Calculated properties

C12H24CaCl2N6O7 (space group C2) by r2SCAN+rVV10 => dE_g/dP -55.9 meV/GPa, computed dE_g/d ln V 0.98 eV, computed rate of change of the minimum vertical gap with the natural logarithm of volume 0.53 eV, hydrostatic bulk modulus 17.4 GPa
Ba2Sm2Fe4O11 (space group Cmmm) by r2SCAN+U (remark: 4f levels left out; 4f moments left out) => dE_g/dP -7.1 meV/GPa, computed dE_g/d ln V 1.13 eV, volume scaling exponent of the magnetic moment 0.14, hydrostatic bulk modulus 160 GPa